Computed values

| Crystal | Functional | Binding energy [eV] | Memory window [V] | log₁₀(retention time/s) | log10 of the erase time in seconds |
|---|---|---|---|---|---|
| four-coordinate N next to Nb in the HfO2 layer of a HfO2 (5 nm)/SiO2 (3.5 nm) stack | r2SCAN (Freysoldt) | 0.751 | 2.60 | 5.27 | -4.84 |